DFT results

compound; symmetry; system; method; remark; result; experiment
ordered Zr0.25Ti0.75N; Cmmm; -; vdW-DF-C09; -; density of states within about 0.4 eV of the Fermi energy 0.404 states/eV per atom; -
ReMoS4; P-3m1; -; DFT (PBE); -; density of states within about 0.4 eV of the Fermi energy 0.445 states/eV per atom; -
Sn2W2Se3Te5; P3m1; -; BLYP; -; density of states within about 0.4 eV of the Fermi energy 0.390 states/eV per atom; -
Nb2HfN3; P4/mmm; at p = 6 GPa; SCAN; -; density of states within about 0.4 eV of the Fermi energy 0.427 states/eV per atom; -
ZrSi; Cmmm; started as Pmm2; DFT-LDA; -; density of states within about 0.4 eV of the Fermi energy 0.508 states/eV per atom; -
Fe4LaP12; Im-3; -; DFT (PBEsol); doubtful; density of states within about 0.4 eV of the Fermi energy 0.290 states/eV per atom; -
Cu2Cd3MgO6; P3m1; +1.6% (0001) biaxial strain, out-of-plane dimension fixed; rSCAN; -; density of states within about 0.4 eV of the Fermi energy 0.276 states/eV per atom; -
ScMn2AlAs; I4mm; spins alternating (001) planes; DFT (PBEsol); -; "density of states within about 0.4 eV of the Fermi energy 0.629 states/eV per atom; largest single-site spin moment (m_max) 2.144 μ_B; energy difference ΔE with respect to the ferromagnetically initialised state -13.04 meV per Mn atom"; -
Al3B5P8; P3m1; -; PBE+D3(BJ); -; density of states within about 0.4 eV of the Fermi energy 0.211 states/eV per atom; -
Ti3WSe5TeS2; P3m1; -; rVV10; -; density of states within about 0.4 eV of the Fermi energy 0.399 states/eV per atom; -
PdCo2RuSi8; Pmmm; -; DFT (PBEsol); -; density of states within about 0.4 eV of the Fermi energy 0.319 states/eV per atom; -
ZrMg4Sr; P-6m2; -; r2SCAN meta-GGA; -; density of states within about 0.4 eV of the Fermi energy 0.924 states/eV per atom; -
TaMoN2; P-6; +1% uniaxial strain along [11-20]; DFT (PBEsol); -; "density of states within about 0.4 eV of the Fermi energy 0.458 states/eV per atom; strain energy Es 0.971 meV per atom; stress along the uniaxial loading direction (positive for tension) 2.936 GPa"; -
Hf2NbSr3O9; P4/mmm; -; DFT (PBEsol); doubtful; density of states within about 0.4 eV of the Fermi energy 0.153 states/eV per atom; -
V12AlSn3; Pmmm; at 20 GPa; r2SCAN meta-GGA; -; density of states within about 0.4 eV of the Fermi energy 1.079 states/eV per atom; -
SnHgNi2; P6mm; -; SCAN; -; density of states within about 0.4 eV of the Fermi energy 0.619 states/eV per atom; -
Mo2WNbSe8; P-6m2; -; rev-vdW-DF2; -; density of states within about 0.4 eV of the Fermi energy 0.251 states/eV per atom; -
Cr3MoO8; Cmmm; at p = 1.5 GPa; r2SCAN meta-GGA; -; "density of states within about 0.4 eV of the Fermi energy 0.248 states/eV per atom; spin polarization P close to the Fermi level 92.47 %; largest single-site spin moment (m_max) 2.623 μ_B"; -
L12 Zn3Mn; -; alternating spin-up and spin-down (111) planes; DFT (PBE); -; "density of states within about 0.4 eV of the Fermi energy 0.695 states/eV per atom; largest single-site spin moment (m_max) 2.768 μ_B; energy difference ΔE with respect to the ferromagnetically initialised state 214.4 meV per Mn atom"; Zn3Mn (α): ordered moment 2.5 μB (for Mn, neutron diffraction)
W2C (tungsten semicarbide); Pbcn; uniaxially strained by -0.8% along [001]; DFT (PBEsol); -; "density of states within about 0.4 eV of the Fermi energy 0.473 states/eV per atom; strain energy Es 1.074 meV per atom; stress along the uniaxial loading direction (positive for tension) -3.320 GPa"; -
Ni2CoRuSi8; Cmmm; at p = 12 GPa; SCAN; -; density of states within about 0.4 eV of the Fermi energy 0.212 states/eV per atom; -
W2MoS9; Cmmm; -; GFN1-xTB (tight binding); -; density of states within about 0.4 eV of the Fermi energy 0.514 states/eV per atom; -
SnIr2Mn2Si; Pmn2_1; -2% equibiaxial strain in (001); DFT (PBE); -; "density of states within about 0.4 eV of the Fermi energy 0.545 states/eV per atom; spin polarization P close to the Fermi level -22.67 %; largest single-site spin moment (m_max) 3.496 μ_B; strain energy Es 4.536 meV per atom; mean in-plane stress (negative in compression) -1.940 GPa"; -
Bi5SbAs6; Cm; on the lattice of Sn5SbAs6; DFT (PBE); -; density of states within about 0.4 eV of the Fermi energy 0.277 states/eV per atom; -